Calculated properties

## orthorhombic SiS2 (Ibam), P substituting for S, 1 in 24
PBE+D3(BJ) results
total magnetization of the cell: 1 μ_B
largest single-site spin moment (m_max): 0.313 μ_B

## Bi2O2S (I4/mmm), nitrogen substitutional on oxygen (N_O), 1 out of 10
SCAN results
total magnetization of the cell: 1 μ_B
largest single-site spin moment (m_max): 0.142 μ_B

## ordered AlP0.75As0.25 (R3m), sulfur substitutional on phosphorus (S_P) (site 2 of 3), 1 out of 12
DFT-PBE results
remark: doubtful
total magnetization of the cell: 0.334 μ_B
largest single-site spin moment (m_max): 0.008 μ_B

## GaScO3 (Cm), neutral interstitial copper atom (Cu_i), supercell of 30 atoms
DFT (r2SCAN) results
total magnetization of the cell: 1 μ_B
largest single-site spin moment (m_max): 0.236 μ_B

## ordered MgGe0.5Si0.5O3 (R3), neutral germanium monovacancy (V_Ge), supercell of 40 atoms
DFT-PBEsol results
total magnetization of the cell: 4 μ_B
largest single-site spin moment (m_max): 0.448 μ_B

## ScTaO4 (C2/c), Ti substituting for Sc, 1 in 4
DFT (r2SCAN) results
total magnetization of the cell: 1 μ_B
largest single-site spin moment (m_max): 0.726 μ_B

## GeSi2N4 (Imma), neutral germanium monovacancy (V_Ge), supercell of 56 atoms
DFT (r2SCAN) results
total magnetization of the cell: 4 μ_B
largest single-site spin moment (m_max): 0.508 μ_B

## ScBi2FeO6 (R3), neutral Bi vacancy (site 2 of 2), 30-atom cell
DFT (LDA) results
total magnetization of the cell: 12 μ_B
largest single-site spin moment (m_max): 4.012 μ_B

## ordered InTe0.5Se0.25S0.25 (P3m1), phosphorus substitutional on selenium (P_Se), 1 out of 4
optB86b-vdW results
remark: doubtful: the moment doesn't fit the electron count, so bands are partly filled on this k-mesh
total magnetization of the cell: 0.560 μ_B
largest single-site spin moment (m_max): 0.046 μ_B

## Cr2MnO4 (I41md), neutral chromium monovacancy (V_Cr), supercell of 28 atoms
DFT-PBEsol results
remark: doubtful: the moment doesn't fit the electron count, so bands are partly filled on this k-mesh
total magnetization of the cell: 1.615 μ_B
largest single-site spin moment (m_max): 4.118 μ_B

## ordered Sc0.5In0.5N (P-1), neutral scandium monovacancy (V_Sc) (site 2 of 2), supercell of 24 atoms
DFT (r2SCAN) results
remark: doubtful: the moment doesn't fit the electron count, so bands are partly filled on this k-mesh
total magnetization of the cell: 2.807 μ_B
largest single-site spin moment (m_max): 0.281 μ_B

## ordered MoSSe0.5Te0.5 (P3m1), neutral sulfur monovacancy (V_S) (site 1 of 2), supercell of 24 atoms
hybrid DFT (HSE06) results
remark: doubtful
total magnetization of the cell: 0.500 μ_B
largest single-site spin moment (m_max): 0.157 μ_B

## ordered ZnS0.8Se0.2 (I-4), neutral zinc monovacancy (V_Zn) (next to 3 S and 1 Se), supercell of 30 atoms
DFT-PBE results
remark: doubtful: the moment doesn't fit the electron count, so bands are partly filled on this k-mesh
total magnetization of the cell: 1.175 μ_B
largest single-site spin moment (m_max): 0.203 μ_B

## CaF2 (Pnma), Bi substituting for Ca, 1 in 8
rSCAN results
total magnetization of the cell: 1 μ_B
largest single-site spin moment (m_max): 0.614 μ_B

## ordered In0.5Ga0.5Se (P-3m1), zinc substitutional on indium (Zn_In), 1 out of 8
PBE+D3(BJ) results
remark: doubtful: the moment doesn't fit the electron count, so bands are partly filled on this k-mesh
total magnetization of the cell: 0.554 μ_B
largest single-site spin moment (m_max): 0.030 μ_B

## orthorhombic tridymite (SiO2) (C2221), aluminum substitutional on silicon (Al_Si), 1 out of 12
DFT (r2SCAN) results
total magnetization of the cell: 1 μ_B
largest single-site spin moment (m_max): 0.143 μ_B

## B3 MgSe, indium substitutional on magnesium (In_Mg), 1 out of 27
DFT-PBEsol results
remark: doubtful
total magnetization of the cell: 0.353 μ_B
largest single-site spin moment (m_max): 0.063 μ_B

## ordered ZnS0.5Se0.5 (P-4m2), neutral zinc monovacancy (V_Zn), 32-atom supercell at +3% (001) epitaxial strain
DFT-PBE results
remark: doubtful: the moment doesn't fit the electron count, so bands are partly filled on this k-mesh
total magnetization of the cell: 0.875 μ_B
largest single-site spin moment (m_max): 0.098 μ_B

## Lu2Y2La2O9 (P3m1), neutral interstitial copper atom (Cu_i), supercell of 45 atoms
DFT-PBE results
remark: doubtful: the moment doesn't fit the electron count, so bands are partly filled on this k-mesh
total magnetization of the cell: 0.875 μ_B
largest single-site spin moment (m_max): 0.045 μ_B

## NbTaO5 (P2/m), nitrogen substitutional on oxygen (N_O) (site 6 of 6), doped with 10% nitrogen
DFT-PBEsol results
remark: doubtful
total magnetization of the cell: 0.143 μ_B
largest single-site spin moment (m_max): 0.106 μ_B

## ordered In0.25Ga0.75Te0.5Se0.5 (P3m1), germanium substitutional on gallium (Ge_Ga) (next to 1 Ga and 3 Se), 1 out of 12
PBE+D3(BJ) results
remark: doubtful: the moment doesn't fit the electron count, so bands are partly filled on this k-mesh
total magnetization of the cell: 0.742 μ_B
largest single-site spin moment (m_max): 0.080 μ_B

## Cu2GaAlO4 (C2/m), Cd substituting for Al, under +2.4% of biaxial strain in the (10-10) plane, 1 in 4
DFT-PBEsol results
total magnetization of the cell: 1 μ_B
largest single-site spin moment (m_max): 0.082 μ_B

## Ti2BiNaO6 (R3), antimony substitutional on titanium (Sb_Ti) (3-fold site), 1 out of 8
BLYP results
total magnetization of the cell: 0.923 μ_B
largest single-site spin moment (m_max): 0.181 μ_B

## stannite-type SnCoCu2S4, chromium substitutional on cobalt (Cr_Co), 1 out of 4
DFT (r2SCAN) results
total magnetization of the cell: 1 μ_B